r2SCAN predicts that Hf2In (space group I4/mmm) has a worst-axis resistivity scaling figure of merit ρ0 × λ of 16.9 ×10⁻¹⁶ Ω m².

r2SCAN predicts that NiPtSb4 (space group P2/m) has an absorption cross section per unit volume of a small sphere in water from 400 to 700 nm of 9.1 μm²/μm³ and an absorption cross section per unit volume of a small sphere in water from 700 to 1350 nm of 3.5 μm²/μm³.